DFT results

r2SCAN+rVV10 run on monoclinic Sr3Al2As4 (C2/c, monoclinic) finished: rms displacement along one axis at 298 K (Sr) = 0.107 Å, rms displacement along one axis at 298 K (Al) = 0.091 Å, rms displacement along one axis at 298 K (As) = 0.092 Å
DFT-r2SCAN run on AgZnPS4 (I-4), at 300 K finished: lattice thermal conductivity = 1.8 W/(m K), isotopically pure lattice thermal conductivity = 1.8 W/(m K), lattice thermal conductivity in 100 nm grains = 1.1 W/(m K), lattice thermal diffusivity = 1.1 mm²/s, isochoric heat capacity = 1.62 MJ/(m³ K), heat capacity weighted anharmonic linewidth percent of frequency = 3.2
DFT-r2SCAN run on tetragonal Ti2Pd2InSb (I-42d, tetragonal) finished: mean phonon frequency (Ti) = 207 cm-1, mean phonon frequency (Pd) = 152 cm-1, mean phonon frequency (In) = 138 cm-1, mean phonon frequency (Sb) = 143 cm-1
r2SCAN with spin–orbit coupling run on tetragonal Hf2Pt2AlSb (I-42d, tetragonal) (remark: The undoped crystal's own electrons and holes change the coefficient by 10 μV/K or more up to 10¹⁸ per cm³ at 900 K, and the second set's often at heavier doping and lower temperature too. Those values hang on the gap, and on giving electrons and holes the same relaxation time. HSE06 gives these bands a gap of 1.24 eV) finished: undoped conductivity over relaxation time (600 K) = 0.00033 ×10¹⁸ per Ω m s, undoped conductivity over relaxation time (900 K) = 0.018 ×10¹⁸ per Ω m s